Calculated properties

At the LDA level, rhombohedral InCdSbTe (space group R3m, No. 160) shows an E_f of -0.23 eV per atom.